Calculated properties

Sr on Hf's site next to interstitial Cu in monoclinic HfO2 [P21/c] (charge +2, spin 1/2, about C1 symmetry, nucleus: Sr with 7 O at 2.28 to 2.53 Å, part of the defect, 2.37 Å from the atom with the most spin) was studied in HSE06 hybrid DFT, where its electric quadrupole coupling constant of strontium-87 equals -85.3 MHz, its quadrupolar asymmetry parameter ηQ equals 0.83, its atomic spin population (Voronoi partitioning) equals 0.019 electrons, its atomic s spin population ρs (PAW sphere) equals 0.007 electrons, its p contribution to the site's PAW-sphere spin magnetisation equals 0.011 electrons and its atomic d spin population ρd (PAW sphere) equals 0.011 electrons.